Simulation summary

* Al (Fm-3m), Cu on Al's site next to a vacancy of Al, in the lowest form on its migration path: RPBE (remark: a rival form or path lies close; the same calculation in PBEsol missed its lab check) algebraically smallest eigenvalue of P_ij, the elastic dipole tensor (positive if the crystal expands) -5.9 eV, intermediate eigenvalue of the elastic dipole tensor (positive for lattice expansion) -4.6 eV, highest principal component of the elastic dipole tensor, P_max (positive for expansion of the host) -4.4 eV
* amorphous SiO2 surface with 4.1 OH groups per nm², band of the O-H stretch of hydrogen-bonded OH bonded to Si (the higher in wavenumber of 2 such; 2 modes per cell), slab model with a cell area of 1.5 nm²: r²SCAN+rVV10 (remark: such values missed their lab check in r2SCAN+rVV10; one small patch, and a learned potential made the glass) intensity-weighted band centre (harmonic) 3611 cm⁻¹, harmonic frequency of the deuterated isotopologue (D replacing H) 2631 cm⁻¹
* silicon oxidation by aqueous H2O2 in the cluster approximation (Si-Si bond of Si(OH)3-SiH3), extra explicit H2O: 3, etchant: 1 mol/L, reaction type: multistep oxidation: ωB97M-V/SMD//B3LYP-D4 (remark: this method missed its lab check) activation free energy at 25 °C (largest rise from the reactants or any earlier minimum) 104.3 kJ mol⁻¹, base-10 logarithm of the per-bond Eyring rate in s⁻¹ at 25 °C and an etchant concentration of 1 mol L⁻¹ -5.5, common logarithm of the per-bond second-order rate constant k_2 in L mol⁻¹ s⁻¹ (Eyring theory, 25 °C, infinite dilution) -5.5
* one Mn atom on free-standing pristine monolayer h-BN, at 4% biaxial tension: RPBE on r²SCAN+rVV10 geometries (remark: the same calculation in r2SCAN+rVV10 missed its lab check) binding energy at the global-minimum site with respect to the free atom, positive if bound -0.08 eV, ΔE_TS for atom permeation, referenced to the gas-phase atom 5.03 eV
* InGaZnO4 (P2/m), N on O's site, Ga and Zn ordered in rows, charge 0, Cs symmetry: HSE06 at r²SCAN's lattice ⟨d(N–Ga)⟩ over 2 Ga neighbors of the defect N 1.916 Å
* 4H-silicon carbide, complex of interstitial hydrogen and a native carbon interstitial (H_i–C_i), 4H polytype, charge 0, spin 1/2, about Cs symmetry, nucleus: Si with 4 C at 1.81 to 1.89 Å, 2.59 Å from the atom with the most spin, mean of 2 alike: r²SCAN on HSE06 geometries integrated spin magnetization in the atom's Voronoi volume 0.032 electrons
* formation of MoO2* and NH3* from MoO2(NH3)* on the Mo/N-terminated (001) facet of β-phase Mo2N: harmonic transition-state theory on rev-vdW-DF2 (remark: this method missed its lab check on barriers; the program warned about an electronic state) lg(k_rev/s⁻¹) at 300 °C, site-normalised, unit coverages 6.3
* the reaction CH3CH2OH* → CH3CHOH* + H* on Co(0001): r²SCAN+rVV10//rev-vdW-DF2 (remark: the same calculation in rev-vdW-DF2 missed its lab check) activation energy (E_a) relative to the adsorbed reactant state 0.90 eV, transition-state level on the energy profile, with the gas-phase reactant as zero 0.12 eV
* an extra Na atom in amorphous Ta2O5, Fermi level at mid-gap: r²SCAN (remark: not checked against measurements; a learned potential made the glass) energetically favored charge state 1 e
* NH3(a) → NH2(a) + H(a) on the Mo(110) surface with a preadsorbed chlorine density of 8.9 atoms/nm², periodic surface cell of 1.12 square nanometres: RPBE//rev-vdW-DF2 (remark: the barrier may be too high, as the path starts above the reactants' lowest state) transition-state level on the energy profile, with the gas-phase reactant as zero 1.81 eV, change in transition-state energy from the clean surface, with both energies relative to the gas 1.55 eV
* anatase (titanium dioxide), substitutional bismuth on the titanium site (Bi_Ti): G0W0 from r²SCAN + r²SCAN relaxation energies (remark: spin-orbit coupling matters here, and is left out; the host's gap is unsure; not converged with the cell's size; not checked against measurements) trap level E_t − E_v (+/-) 2.31 eV
* gas-phase dissociative ionization e⁻ + Rh(thd)(CO) → Rh(CO)⁺ + thd + 2 e⁻, thd: 2,2,6,6-tetramethyl-3,5-heptanedionato: B2GP-PLYP-D3(BJ)//ωB97X-D3(BJ) (remark: not checked against measurements) 0 K thermochemical threshold energy 11.59 eV